DFT results

N4NbTiV2 (P4/mmm, no. 123), biaxial ε∥ = +1%, (110) plane / r²SCAN / unit-cell edge length a 3.001 angstrom / unit-cell parameter c 8.533 angstrom / calculated density 6.453 g/cm³ / mean NN distance 2.095 angstrom / min. Ti–1NN distance 2.093 angstrom / maximum distance from Ti to its first-shell neighbors 2.139 angstrom
HfSe6TaZr (P3m1, no. 156), biaxial ε∥ = +1%, (0001) plane / OFR2 / density of states within about 0.2 eV of the Fermi energy 0.327 states/eV per atom
Cr4Ni2PdPt (Cmmm, no. 65), under 10 GPa pressure / MVS / density of states within about 0.2 eV of the Fermi energy 1.152 states/eV per atom
C5Ca4FeNi2 (C2/m, no. 12), ε_biax = +3% in the (001) plane, all other strains zero / GGA-PBEsol (remark: not the ground state; doubtful) / strain energy per atom 14.26 meV per atom
GaInN4Sc2 (Ima2, no. 46) / HSE06 / energy relative to the ordered Amm2 structure -13.56 meV per atom
Si3VW4 (I4/mcm, no. 140) / GGA-PBEsol / formation energy per atom -0.36 eV atom⁻¹
MnB2SiO6 (R-3) / r²SCAN / volume 8.6 A^3/atom
CrMnAs2 (Pmn21), -0.5% biaxial strain in the (100) plane / GGA-PBEsol / unit-cell edge length a 3.261 angstrom / b lattice parameter 5.535 angstrom / unit-cell parameter c 6.080 angstrom / calculated density 7.772 g/cm³ / mean NN distance 2.353 angstrom / min. Cr–1NN distance 2.351 angstrom
CsK3S2 (P-4m2, no. 115) / HSE06 / electron band mass 0.37 mₑ
Cr3V5 (P4/mmm, no. 123), uniaxial strain ∥ [110]: -1% / LDA / density of states within about 0.2 eV of the Fermi energy 1.147 states/eV per atom
LiGe2 (R-3m) / LDA / density of states within about 0.2 eV of the Fermi energy 0.330 states/eV per atom / ⟨vF⟩ 7.715 10⁵ m/s
Al4Au3Mg2Sr2Zn (Cm, no. 8) / SevenNet-l3i5 (machine-learned potential) / frequency of the lowest Γ-point optical mode (negative values denote imaginary frequencies) 36.84 cm-1